the gas-phase reaction AgCl(NH3) → AgCl + NH3
functional: a collision-limit estimate on PBE0-D3(BJ)
remark: not checked against measurements
upper-limit estimate of log10(k$_{∞}$ / s⁻¹) at T = 200 °C: 3.5
upper-limit estimate of log10(k$_{∞}$ / s⁻¹) at T = 300 °C: 5.8
upper-limit estimate of log10(k$_{∞}$ / s⁻¹) at T = 400 °C: 7.5

gas-phase reaction In(dmp) → In + dmp, dmp: 3-dimethylaminopropyl
functional: a collision-limit estimate on ωB97M(2)//PBE0-D3(BJ)
remark: not checked against measurements; spin-orbit coupling is treated only roughly
upper-limit estimate of log10(k$_{∞}$ / s⁻¹) at T = 200 °C: -10.0
upper-limit estimate of log10(k$_{∞}$ / s⁻¹) at T = 300 °C: -5.2
upper-limit estimate of log10(k$_{∞}$ / s⁻¹) at T = 400 °C: -1.9

gas-phase reaction Ga(dmamp) → Ga + dmamp, dmamp: 1-dimethylamino-2-methyl-2-propoxo
functional: a collision-limit estimate on r2SCAN-D4//PBE0-D3(BJ)
remark: not checked against measurements
upper-limit estimate of log10(k$_{∞}$ / s⁻¹) at T = 200 °C: -26.7
upper-limit estimate of log10(k$_{∞}$ / s⁻¹) at T = 300 °C: -19.0
upper-limit estimate of log10(k$_{∞}$ / s⁻¹) at T = 400 °C: -13.6

gas-phase reaction ZnMe(NEtMe) → Zn(NEtMe) + Me
functional: a collision-limit estimate on ωB97M(2)//PBE0-D3(BJ)
remark: not checked against measurements
upper-limit estimate of log10(k$_{∞}$ / s⁻¹) at T = 200 °C: -17.8
upper-limit estimate of log10(k$_{∞}$ / s⁻¹) at T = 300 °C: -11.5
upper-limit estimate of log10(k$_{∞}$ / s⁻¹) at T = 400 °C: -7.0

gas-phase reaction ZnCl(OMe) → Zn(OMe) + Cl
functional: a collision-limit estimate on r2SCAN-D4//PBE0-D3(BJ)
remark: not checked against measurements
upper-limit estimate of log10(k$_{∞}$ / s⁻¹) at T = 200 °C: -30.6
upper-limit estimate of log10(k$_{∞}$ / s⁻¹) at T = 300 °C: -22.3
upper-limit estimate of log10(k$_{∞}$ / s⁻¹) at T = 400 °C: -16.5

gas-phase reaction Co(guan)3 → Co(guan)2 + guan, guan: N,N'-diisopropyl-2-dimethylamidoguanidinato
functional: a collision-limit estimate on PBE0-D3(BJ)
remark: not checked against measurements; the functionals disagree widely; a ground state's spin is unsure; at the collision or kT/h limit
upper-limit estimate of log10(k$_{∞}$ / s⁻¹) at T = 200 °C: 13.0
upper-limit estimate of log10(k$_{∞}$ / s⁻¹) at T = 300 °C: 13.1
upper-limit estimate of log10(k$_{∞}$ / s⁻¹) at T = 400 °C: 13.1

the gas-phase reaction Zn(NCO)2 → Zn(NCO) + NCO
functional: a collision-limit estimate on PBE0-D3(BJ)
remark: not checked against measurements
upper-limit estimate of log10(k$_{∞}$ / s⁻¹) at T = 200 °C: -27.8
upper-limit estimate of log10(k$_{∞}$ / s⁻¹) at T = 300 °C: -19.7
upper-limit estimate of log10(k$_{∞}$ / s⁻¹) at T = 400 °C: -14.0

gas-phase reaction ZnH(OiPr) → Zn(OiPr) + H
functional: a collision-limit estimate on CCSD(T)//PBE0-D3(BJ)
remark: not checked against measurements
upper-limit estimate of log10(k$_{∞}$ / s⁻¹) at T = 200 °C: -21.6
upper-limit estimate of log10(k$_{∞}$ / s⁻¹) at T = 300 °C: -15.0
upper-limit estimate of log10(k$_{∞}$ / s⁻¹) at T = 400 °C: -10.3

gas-phase reaction BaCp2 → BaCp + Cp
functional: a collision-limit estimate on PBE0-D3(BJ)
remark: not checked against measurements
upper-limit estimate of log10(k$_{∞}$ / s⁻¹) at T = 200 °C: -22.0
upper-limit estimate of log10(k$_{∞}$ / s⁻¹) at T = 300 °C: -15.0
upper-limit estimate of log10(k$_{∞}$ / s⁻¹) at T = 400 °C: -10.0

gas-phase reaction TiCl3(acac) → TiCl3 + acac, acac: acetylacetonato
functional: a collision-limit estimate on PBE0-D3(BJ)
remark: not checked against measurements
upper-limit estimate of log10(k$_{∞}$ / s⁻¹) at T = 200 °C: -19.1
upper-limit estimate of log10(k$_{∞}$ / s⁻¹) at T = 300 °C: -12.2
upper-limit estimate of log10(k$_{∞}$ / s⁻¹) at T = 400 °C: -7.4

gas-phase reaction LaCl2(OEt) → LaCl2 + OEt
functional: a collision-limit estimate on CCSD(T)//PBE0-D3(BJ)
remark: not checked against measurements
upper-limit estimate of log10(k$_{∞}$ / s⁻¹) at T = 200 °C: -35.4
upper-limit estimate of log10(k$_{∞}$ / s⁻¹) at T = 300 °C: -25.9
upper-limit estimate of log10(k$_{∞}$ / s⁻¹) at T = 400 °C: -19.2

gas-phase reaction CrO2Me2 → CrO2Me + Me
functional: a collision-limit estimate on ωB97M-V//PBE0-D3(BJ)
remark: not checked against measurements
upper-limit estimate of log10(k$_{∞}$ / s⁻¹) at T = 200 °C: -5.4
upper-limit estimate of log10(k$_{∞}$ / s⁻¹) at T = 300 °C: -1.3
upper-limit estimate of log10(k$_{∞}$ / s⁻¹) at T = 400 °C: 1.6

gas-phase reaction CrO2Br2 → CrO2Br + Br
functional: a collision-limit estimate on PBE0-D3(BJ)
remark: not checked against measurements
upper-limit estimate of log10(k$_{∞}$ / s⁻¹) at T = 200 °C: -7.7
upper-limit estimate of log10(k$_{∞}$ / s⁻¹) at T = 300 °C: -3.4
upper-limit estimate of log10(k$_{∞}$ / s⁻¹) at T = 400 °C: -0.4

gas-phase reaction Ti(OMe)3(OiPr) → Ti(OMe)3 + OiPr
functional: a collision-limit estimate on ωB97M-V//PBE0-D3(BJ)
remark: not checked against measurements; unsure, as CCSD(T) disagrees
upper-limit estimate of log10(k$_{∞}$ / s⁻¹) at T = 200 °C: -21.2
upper-limit estimate of log10(k$_{∞}$ / s⁻¹) at T = 300 °C: -13.8
upper-limit estimate of log10(k$_{∞}$ / s⁻¹) at T = 400 °C: -8.6

gas-phase reaction AlH2Cl → AlH2 + Cl
functional: a collision-limit estimate on ωB97M-V//PBE0-D3(BJ)
remark: not checked against measurements
upper-limit estimate of log10(k$_{∞}$ / s⁻¹) at T = 200 °C: -39.7
upper-limit estimate of log10(k$_{∞}$ / s⁻¹) at T = 300 °C: -29.9
upper-limit estimate of log10(k$_{∞}$ / s⁻¹) at T = 400 °C: -23.1

gas-phase reaction Ag(hfac)(C2H4) → Ag(hfac) + C2H4, hfac: hexafluoroacetylacetonato
functional: a collision-limit estimate on ωB97M-V//PBE0-D3(BJ)
remark: not checked against measurements
upper-limit estimate of log10(k$_{∞}$ / s⁻¹) at T = 200 °C: 6.9
upper-limit estimate of log10(k$_{∞}$ / s⁻¹) at T = 300 °C: 8.8
upper-limit estimate of log10(k$_{∞}$ / s⁻¹) at T = 400 °C: 10.2

gas-phase reaction SbPh3 → SbPh2 + Ph
functional: a collision-limit estimate on ωB97M(2)//PBE0-D3(BJ)
remark: not checked against measurements
upper-limit estimate of log10(k$_{∞}$ / s⁻¹) at T = 200 °C: -12.9
upper-limit estimate of log10(k$_{∞}$ / s⁻¹) at T = 300 °C: -7.0
upper-limit estimate of log10(k$_{∞}$ / s⁻¹) at T = 400 °C: -3.0

the gas-phase reaction Rh(allyl)(CO)2 → Rh(CO)2 + allyl
functional: a collision-limit estimate on r2SCAN-D4//PBE0-D3(BJ)
remark: not checked against measurements
upper-limit estimate of log10(k$_{∞}$ / s⁻¹) at T = 200 °C: -14.0
upper-limit estimate of log10(k$_{∞}$ / s⁻¹) at T = 300 °C: -8.1
upper-limit estimate of log10(k$_{∞}$ / s⁻¹) at T = 400 °C: -3.9

the gas-phase reaction YCp2H → YCp2 + H
functional: a collision-limit estimate on r2SCAN-D4//PBE0-D3(BJ)
remark: not checked against measurements
upper-limit estimate of log10(k$_{∞}$ / s⁻¹) at T = 200 °C: -17.3
upper-limit estimate of log10(k$_{∞}$ / s⁻¹) at T = 300 °C: -11.4
upper-limit estimate of log10(k$_{∞}$ / s⁻¹) at T = 400 °C: -7.3

gas-phase reaction MoF4(OH) → MoF3(OH) + F
functional: a collision-limit estimate on r2SCAN-D4//PBE0-D3(BJ)
remark: not checked against measurements
upper-limit estimate of log10(k$_{∞}$ / s⁻¹) at T = 200 °C: -31.9
upper-limit estimate of log10(k$_{∞}$ / s⁻¹) at T = 300 °C: -23.3
upper-limit estimate of log10(k$_{∞}$ / s⁻¹) at T = 400 °C: -17.2

the gas-phase reaction InMe2(CH2Ph) → InMe2 + CH2Ph
functional: a collision-limit estimate on PBE0-D3(BJ)
remark: not checked against measurements
upper-limit estimate of log10(k$_{∞}$ / s⁻¹) at T = 200 °C: -3.6
upper-limit estimate of log10(k$_{∞}$ / s⁻¹) at T = 300 °C: 0.5
upper-limit estimate of log10(k$_{∞}$ / s⁻¹) at T = 400 °C: 3.3

gas-phase reaction TeMe(NMe2) → TeMe + NMe2
functional: a collision-limit estimate on CCSD(T)//PBE0-D3(BJ)
remark: not checked against measurements; spin-orbit coupling is treated only roughly
upper-limit estimate of log10(k$_{∞}$ / s⁻¹) at T = 200 °C: -0.6
upper-limit estimate of log10(k$_{∞}$ / s⁻¹) at T = 300 °C: 2.8
upper-limit estimate of log10(k$_{∞}$ / s⁻¹) at T = 400 °C: 5.1

gas-phase reaction LaCl2(OMe) → LaCl2 + OMe
functional: a collision-limit estimate on r2SCAN-D4//PBE0-D3(BJ)
remark: not checked against measurements
upper-limit estimate of log10(k$_{∞}$ / s⁻¹) at T = 200 °C: -33.9
upper-limit estimate of log10(k$_{∞}$ / s⁻¹) at T = 300 °C: -24.9
upper-limit estimate of log10(k$_{∞}$ / s⁻¹) at T = 400 °C: -18.5

gas-phase reaction InMe3(PMe3) → InMe3 + PMe3
functional: a collision-limit estimate on ωB97M-V//PBE0-D3(BJ)
remark: not checked against measurements
upper-limit estimate of log10(k$_{∞}$ / s⁻¹) at T = 200 °C: 10.6
upper-limit estimate of log10(k$_{∞}$ / s⁻¹) at T = 300 °C: 11.9
upper-limit estimate of log10(k$_{∞}$ / s⁻¹) at T = 400 °C: 12.8

gas-phase reaction Mo(MeCp)(CO)2(NO) → Mo(CO)2(NO) + MeCp
functional: a collision-limit estimate on PBE0-D3(BJ)
remark: not checked against measurements
upper-limit estimate of log10(k$_{∞}$ / s⁻¹) at T = 200 °C: -31.5
upper-limit estimate of log10(k$_{∞}$ / s⁻¹) at T = 300 °C: -22.3
upper-limit estimate of log10(k$_{∞}$ / s⁻¹) at T = 400 °C: -15.9

gas-phase reaction BMe2Cl → BMe2 + Cl
functional: a collision-limit estimate on PBE0-D3(BJ)
remark: not checked against measurements
upper-limit estimate of log10(k$_{∞}$ / s⁻¹) at T = 200 °C: -39.3
upper-limit estimate of log10(k$_{∞}$ / s⁻¹) at T = 300 °C: -29.4
upper-limit estimate of log10(k$_{∞}$ / s⁻¹) at T = 400 °C: -22.4

gas-phase reaction Ge(iBu)Cl3 → GeCl3 + iBu
functional: a collision-limit estimate on PBE0-D3(BJ)
remark: not checked against measurements
upper-limit estimate of log10(k$_{∞}$ / s⁻¹) at T = 200 °C: -14.1
upper-limit estimate of log10(k$_{∞}$ / s⁻¹) at T = 300 °C: -8.1
upper-limit estimate of log10(k$_{∞}$ / s⁻¹) at T = 400 °C: -3.9

gas-phase reaction HfCl → Hf + Cl
functional: a collision-limit estimate on r2SCAN-D4//PBE0-D3(BJ)
remark: not checked against measurements; spin-orbit coupling is treated only roughly; the program warned about an electronic state
upper-limit estimate of log10(k$_{∞}$ / s⁻¹) at T = 200 °C: -37.6
upper-limit estimate of log10(k$_{∞}$ / s⁻¹) at T = 300 °C: -28.5
upper-limit estimate of log10(k$_{∞}$ / s⁻¹) at T = 400 °C: -22.1

the gas-phase reaction NiCl2 → NiCl + Cl
functional: a collision-limit estimate on ωB97M-V//PBE0-D3(BJ)
remark: not checked against measurements
upper-limit estimate of log10(k$_{∞}$ / s⁻¹) at T = 200 °C: -23.3
upper-limit estimate of log10(k$_{∞}$ / s⁻¹) at T = 300 °C: -16.4
upper-limit estimate of log10(k$_{∞}$ / s⁻¹) at T = 400 °C: -11.5

gas-phase reaction BMe2(NSi2H6) → BMe2 + NSi2H6, NSi2H6: disilylamido
functional: a collision-limit estimate on r2SCAN-D4//PBE0-D3(BJ)
remark: not checked against measurements
upper-limit estimate of log10(k$_{∞}$ / s⁻¹) at T = 200 °C: -37.1
upper-limit estimate of log10(k$_{∞}$ / s⁻¹) at T = 300 °C: -27.1
upper-limit estimate of log10(k$_{∞}$ / s⁻¹) at T = 400 °C: -20.0

gas-phase reaction Sn(allyl)2 → Sn(allyl) + allyl
functional: a collision-limit estimate on ωB97M-V//PBE0-D3(BJ)
remark: not checked against measurements
upper-limit estimate of log10(k$_{∞}$ / s⁻¹) at T = 200 °C: -0.9
upper-limit estimate of log10(k$_{∞}$ / s⁻¹) at T = 300 °C: 2.5
upper-limit estimate of log10(k$_{∞}$ / s⁻¹) at T = 400 °C: 5.0

gas-phase reaction BH2(SiH3) → BH(SiH3) + H
functional: a collision-limit estimate on CCSD(T)//PBE0-D3(BJ)
remark: not checked against measurements
upper-limit estimate of log10(k$_{∞}$ / s⁻¹) at T = 200 °C: -29.9
upper-limit estimate of log10(k$_{∞}$ / s⁻¹) at T = 300 °C: -21.7
upper-limit estimate of log10(k$_{∞}$ / s⁻¹) at T = 400 °C: -16.0